crystal & symmetry & functional & elastic constant C$_{11}$ [GPa] & elastic constant C$_{12}$ [GPa] & elastic constant C$_{13}$ [GPa] & elastic constant C$_{22}$ [GPa] & elastic constant C$_{23}$ [GPa] & elastic constant C$_{33}$ [GPa] \\
\hline
Rb$_3$VS$_4$ & Pnma, No. 62 & r2SCAN+rVV10 & 38.4 & 16.6 & 12.6 & 29.1 & 15.4 & 36.5 \\